{"compound": "TiAlGeF9", "space_group": "F23", "method": "r2SCAN", "magnetization M [μB per atom]": 0.00}
{"compound": "strontium lanthanum iron oxide (SrLaFe3O7)", "space_group": "P21", "method": "HSE06", "magnetization M [μB per atom]": 0.00}
{"compound": "barium nickel nitride (BaNiN)", "space_group": "Pnma", "method": "r2SCAN", "magnetization M [μB per atom]": 0.00}
{"compound": "Ca3RuO5", "space_group": "Pbcm", "method": "r2SCAN", "magnetization M [μB per atom]": 0.00}
{"compound": "Nb5Co4Ge", "space_group": "P4/mmm", "method": "r2SCAN", "magnetization M [μB per atom]": 0.00}
{"compound": "Y2Te2S", "space_group": "R-3m", "method": "r²SCAN+rVV10", "magnetization M [μB per atom]": 0.00}
{"compound": "Ni3GeS5", "space_group": "P3m1", "method": "r²SCAN+rVV10", "magnetization M [μB per atom]": 0.06}
{"compound": "manganese telluride (Mn2Te3)", "space_group": "P-31c", "method": "r2SCAN", "magnetization M [μB per atom]": 1.60}
{"compound": "LuMoO3", "space_group": "Pnma", "method": "r2SCAN", "magnetization M [μB per atom]": 0.00}
{"compound": "BaCuO2", "space_group": "Pnma", "method": "HSE06", "magnetization M [μB per atom]": 0.00}
{"compound": "zinc indium tin oxide (ZnIn2SnO6)", "space_group": "R3", "method": "r²SCAN+rVV10", "magnetization M [μB per atom]": 0.00}
{"compound": "ordered In0.5Al0.5F2", "space_group": "P4/mbm", "method": "r²SCAN+rVV10", "magnetization M [μB per atom]": 0.00}
{"compound": "strontium platinum sulfide (SrPtS2)", "space_group": "Cmcm", "method": "r2SCAN", "magnetization M [μB per atom]": 0.00}
{"compound": "BaPoO3", "space_group": "Imma", "method": "r²SCANh", "magnetization M [μB per atom]": 0.00}
{"compound": "cadmium nickel oxide (Cd4NiO5)", "space_group": "R-3m", "method": "r²SCAN+U", "magnetization M [μB per atom]": 0.00}
{"compound": "Cr2TeSe", "space_group": "P-6m2", "method": "r2SCAN", "magnetization M [μB per atom]": 2.00}
{"compound": "cubic antiperovskite SnSr3O", "method": "r²SCAN+rVV10", "magnetization M [μB per atom]": 0.00}
{"compound": "Ta2O7C", "space_group": "P-1", "method": "r²SCAN+rVV10", "magnetization M [μB per atom]": 0.00}
{"compound": "magnesium neptunium ruthenium oxide (MgNpRuO6)", "space_group": "P321", "method": "r2SCAN", "remark": "the magnetic order is undecided", "magnetization M [μB per atom]": 0.26}
{"compound": "Ba3ScRhBi4", "space_group": "C2/m", "method": "r2SCAN", "magnetization M [μB per atom]": 0.00}
{"compound": "SrMnSiO5", "space_group": "Pnma", "method": "r²SCAN+U", "remark": "the magnetic order is undecided", "magnetization M [μB per atom]": 0.38}
{"compound": "Nb2SeO6", "space_group": "P-1", "method": "r²SCAN+rVV10", "magnetization M [μB per atom]": 0.00}
{"compound": "lanthanum niobium oxide (La2NbO4)", "space_group": "I4/m", "method": "r2SCAN", "magnetization M [μB per atom]": 0.00}
{"compound": "Cu2FeF6", "space_group": "P-1", "method": "r²SCAN+U", "magnetization M [μB per atom]": 0.44}